Computed values

GGA-PBE gives trigonal NaNb2PTe2 (P-3m1, no. 164) a net magnetization of 0.00 μB per atom. r2SCAN+rVV10 predicts that rhombohedral Mg2PBr (R-3m, no. 166) has a net magnetization of 0.00 μB per atom. r2SCAN meta-GGA predicts that orthorhombic CaAl2B6 (Pbam, no. 55) has a net magnetization of 0.00 μB per atom. r2SCAN+rVV10 gives orthorhombic AlTeI (Pnnm, no. 58) a net magnetization of 0.00 μB per atom. r2SCAN+rVV10 predicts that rhombohedral KCl2F (R3m, no. 160) has a net magnetization of 0.00 μB per atom. r2SCAN meta-GGA gives monoclinic TeIBr (P21/m, no. 11) a net magnetization of 0.00 μB per atom. r2SCAN meta-GGA predicts that trigonal ScNb3In2C2 (P3m1, no. 156) has a net magnetization of 0.00 μB per atom. HSE06 hybrid DFT gives tetragonal YZnAsO (P4/nmm, no. 129) a net magnetization of 0.00 μB per atom. r2SCAN+rVV10 gives CsLaTe2 (R-3m) a net magnetization of 0.00 μB per atom. GGA-PBEsol predicts that ThPtGe (P-6m2) has a net magnetization of 0.00 μB per atom. r2SCAN meta-GGA gives monoclinic BeMo2O7 (C2, no. 5) a net magnetization of 0.00 μB per atom. r2SCAN+rVV10 predicts that rhombohedral LiSnCl3 (R3c, no. 161) has a net magnetization of 0.00 μB per atom.